Computed values

gaseous MoCl5(SMe), name: pentachloro(methanethiolato)molybdenum
functional: B2GP-PLYP-D3(BJ)//ωB97X-D3(BJ)
remark: not checked against measurements
vertical first electron affinity: 3.47 eV

gaseous Co(vtms)(CO)(NO), name: carbonyl(nitrosyl)(vinyltrimethylsilane)cobalt
functional: B2GP-PLYP-D3(BJ)//ωB97X-D3(BJ)
remark: not checked against measurements; the double hybrid and the other functionals disagree
vertical first electron affinity: -0.30 eV
adiabatic EA: 0.38 eV